Crystal	System	Theory	Remark	Result
bare amorphous InGaZnO4	Sn atom (bonded to 4 N, and to 2 O of the surface) of intact adsorbed Sn(NMe2)4, coverage 0.86 per nm²	PBEsol ΔSCF on r²SCAN+rVV10 geometries	its lab check passed, but had no case like this; one small patch, and a learned potential made the glass; its calibration, in a metal, may not carry over	Sn 3d5/2 binding energy (referenced to the vacuum level of the adsorbate-free surface, calibrated to one measured line) 492.15 eV
AlMe2Cl on F-terminated Si(100)-(2×1) with one F per dimer atom	coverage 0.85 × 10¹⁴ cm⁻², molecular state	ωB97M-V//r²SCAN+rVV10	not checked against measurements; counts from the monomer, though the vapour can be largely dimers; at best metastable, as a reacted form is lower in r2SCAN+rVV10	adsorption energy E_ads (negative = exothermic) -1.01 eV
amorphous SiO2 surface bearing 4.1 OH groups per nm²	reaction O-H* + SiH(NMe2)3 → O-SiH(NMe2)2* + HNMe2 (SiH(NMe2)3 = tris(dimethylamino)silane) at a full inhibitor layer of (dimethylamino)trimethylsilane (bound by SiMe3(NMe2) + H* → SiC3H9* + C2H7N; 2.8 per nm²), surface cell area 1.45 nm²	r²SCAN+rVV10	an unconfirmed saddle; one patch of a glass that a learned potential made; the slab has a lower form	d_TS(H–N), reacting atoms 1.03 Å; d_TS(Si–O), reacting atoms 2.35 Å; d_TS(O–H), reacting atoms 1.96 Å; d_TS(Si–N), reacting atoms 1.88 Å
lone Cu adatom on the Bi-alloyed Ru(0001) surface, with Bi in 25% of top-layer sites	-	GGA-PBEsol	not checked against measurements; the clean slab's structure differs between functionals; the added element's arrangement is assumed	lowest hopping diffusion barrier 0.663 eV; activation barrier for atomic exchange between the adatom and the surface layer 0.814 eV
reaction Ta((CH3)3CNH)(NH)* → Ta((CH3)3CNH2)N* on N-terminated ε-TaN(10-11)	-	harmonic transition-state theory on optB88-vdW//rev-vdW-DF2	the same calculation in rev-vdW-DF2 missed its lab check on barriers	lg(k_fwd/s⁻¹) at 200 °C -5.7; lg(k_fwd/s⁻¹) at 300 °C -2.4; lg(k_fwd/s⁻¹) at 400 °C -0.1; log10 of the reverse rate coefficient in s⁻¹ at 300 °C 2.2
HfO2 glass	reaction Hf-O + CH3OH → Hf-OCH3 + H-O of one molecule with one Hf-O bond, single 2.4 Å bond chosen for low E_TS, 6 O around the attacked Hf and 4 Hf around the leaving O, whose other bonds make 88°, 122° and 132° with this one	rev-vdW-DF2 on r²SCAN+rVV10 geometries	not checked against measurements; a learned potential made the glass; other bonds change too; the search is unsure in glasses with a metal	energy of the pre-reaction complex relative to the gas-phase molecule and the bare glass 0.12 eV
bare Mo(110) surface	ordered monolayer of the sulfonic acid C8H18O3S (R-SO3H → RSO3* + ½ H2, R = octyl)	rev-vdW-DF2	this kind of calculation missed its lab check	molecular areal density of lowest energy per molecule (candidates 3.58, 4.09 and 4.77) 4.77 molecules/nm²